Computed values

gas-phase dissociative ionization e⁻ + PH2(OSiMe3) → PH2 + OSiMe3⁺ (rearranged) + 2 e⁻ by PBE0-D3(BJ)//ωB97X-D3(BJ) (remark: not checked against measurements) → thermochemical threshold Eth(0 K) 9.83 eV